Simulation summary

polar orthorhombic (Pca21) ZrO2, clamped to the polar phase's (001) plane at +1% biaxial strain, in its own lowest orientation; LDA (remark: not checked against measurements); energy relative to the polar orthorhombic Pca2_1 film: -3.5 meV per formula unit
B4 zinc monoxide, Cu-H pair (Cu_Zn–H_i), charge +1, spin 1/2, about Cs symmetry, nucleus: Zn with 4 O at 1.96 to 2.02 Å, 3.04 Å from the atom with the most spin, mean of 2 alike; DD-PBE0 on HSE06 geometries (remark: the isotropic part lacks core polarization); ⁶⁷Zn isotropic hyperfine interaction A_iso: -2.25 MHz; axial hyperfine parameter b(⁶⁷Zn) (where A∥ = a + 2b): -0.23 MHz
one added water molecule (whole or as two hydroxyls) in amorphous Ga-Zn oxide (Ga:Zn = 1:5), charge 0, as two hydroxyls, with O bonded to Ga at 1.83 Å, Zn at 1.89 Å, and O bonded to Zn at 1.97 Å, Zn at 2.07 Å; r2SCAN (remark: a learned potential made the glass); highest defect-mode frequency in the harmonic, fixed-host approximation: 3717 1/cm; average net Bader charge on that O: -1.27 e
H/Ge(100)-(2×1) with H-Ge-Ge-H dimers, etch step (*Ge)2GeF2 + H2O(g) → (*Ge)GeF2(OH) + *GeH (H2O breaking the Ge-Ge back bond; once the site has reacted with 1 HF), cell area 1.28 nm²; HSE06-D3(BJ)//r2SCAN+rVV10 with a ωB97M-V cluster correction (remark: r2SCAN+rVV10 missed its lab check on barriers); intrinsic activation barrier (referenced to the adsorbed reactants): 1.77 eV; energy of the transition state with respect to the infinitely separated reactants: 1.43 eV; reverse activation barrier: 1.23 eV; overall energy barrier (largest rise from any state to a later one): 1.77 eV